First-principles data

[HSE06] (010) Pu surface [#70], t_film = 12.4 Å (remark: doubtful: it includes the strain energy of another functional's geometry): E_surf = 1.88 J/m2
[r²SCAN] (110) CaY₈ surface [#139], t_film = 7.5 Å: E_surf = 1.08 J/m2
[MACE-MPA-0 (machine-learned potential)] (100) AuAgIn surface [#129], t_film = 8.9 Å: E_surf = 0.68 J/m2
[r2SCAN+rVV10+SOC] (311) BaB₆ surface [#221], t_film = 5.1 Å (remark: doubtful: it includes the strain energy of another functional's geometry): E_surf = 2.34 J/m2
[HSE06] (110) YSc₂Cu surface [#63], t_film = 4.2 Å (remark: doubtful: it includes the strain energy of another functional's geometry): E_surf = 1.37 J/m2
[PBEsol] HfTiN2 [Pmmn], (010) surface, 8.7 Å film: E_surf = 1.64 J/m2
[WC] (001) Pd₂Ni surface [#139], t_film = 16.3 Å (remark: doubtful: it includes the strain energy of another functional's geometry): E_surf = 1.78 J/m2
[PBEsol] (010) Mg₂PdAu₆ surface [#12], t_film = 5.9 Å: E_surf = 1.34 J/m2